Calculated properties

Task: estimate the HSE06 result for the (21-30) surface of wurtzite ZnS (P63mc) (ending in ZnS over ZnS, from the bulk band edges).
Answer: ionization potential 6.75 eV
As measured, ZnS (phase not stated) has an ionisation energy of 7.5 eV.

Q: What does r2SCAN+rVV10 give for the (110) Ba₃P₂O surface (Pbam) (terminated by Ba over Ba and P, from the bulk band edges)?
A: The ionization potential is 1.83 eV.

Task: estimate the HSE06 result for the (101̄4) ordered MgSe₀.₅S₀.₅ surface (R3̄m) (terminated by Mg₂SeS over Mg₂SeS, from the bulk band edges).
Answer: ionization potential 5.53 eV

Q: What does HSE06 give for the (110) strontium dialuminate surface (C2/c) (terminated by AlO over O, from the bulk band edges)?
A: The ionization potential is 6.79 eV.

Task: estimate the r²SCAN result for the (102) Cu₂InBSe₄ surface (I4̄) (terminated by Se over Cu₂InBSe₂, from the bulk band edges).
Answer: ionization potential 5.19 eV

Q: What does HSE06 give for the (110) ordered In₀.₂₅Ga₀.₇₅Sb surface (P4̄3m) (terminated by Ga₂Sb₂ over InGaSb₂, from the bulk band edges)?
A: The ionization potential is 4.82 eV.

Task: estimate the r2SCAN+rVV10 result for the (110) Pb₉O₄Br₁₀ surface (P4/n) (terminated by a half layer of Br over PbBr, from the bulk band edges).
Answer: ionization potential 6.72 eV

Task: estimate the HSE06 result for the (100) Bi₁₃O₂₀ surface (I23) (terminated by 2 O over Bi₂O₂, from the bulk band edges).
Answer: ionization potential 5.29 eV

Task: estimate the r2SCAN+U result for the (010) Co₃Se₄O₁₀Cl₂ surface (C2/m) (terminated by CoCl₂ over 3 O, from the bulk band edges).
Answer: ionization potential 7.19 eV

Q: What does HSE06 give for the (111̄) CuZn₃O(PO₄)₂ surface (C2/m) (terminated by O over O (out of ZnO), Zn (out of ZnO) and P, from the bulk band edges)?
A: The ionization potential is 7.68 eV.

Task: estimate the HSE06 result for the (121) holmium ferrite surface (Pnma) (terminated by O over 2 O, O and O, from the bulk band edges) (remark: 4f levels left out).
Answer: ionization potential 7.23 eV

Q: What does HSE06 give for the (110) luzonite-type In₀.₇₅Ga₀.₂₅As surface (P4̄3m) (terminated by InGaAs₂ over As, from the bulk band edges)?
A: The ionization potential is 5.29 eV.

Q: What does r²SCAN give for the (100) BeCdSi₂As₄ surface (I4̄) (terminated by 2 As over BeCdSi₂, from the bulk band edges)?
A: The ionization potential is 5.17 eV.

Q: What does r2SCAN+rVV10 give for the (001) gadolinium oxide bromide surface (P4/nmm) (terminated by Br over Gd, from the bulk band edges)?
A: The ionization potential is 7.35 eV.

Task: estimate the r²SCAN result for the (010) Ca₂LuRuO₆ surface (P2₁/c) (terminated by O over O and Ca, from the bulk band edges).
Answer: ionization potential 5.78 eV

Task: estimate the r2SCAN+rVV10 result for the (102) tellurium(IV) fluoride surface (P2₁2₁2₁) (terminated by F over 2 F, F and Te₂F₃, from the bulk band edges).
Answer: ionization potential 8.45 eV